When CoIrIn4 (space group I422) is calculated with MACE-MPA-0 (machine-learned potential), the IrIn2–CoIn2 mixing energy (I4/mcm endmembers as reference) is -7.222 meV/atom.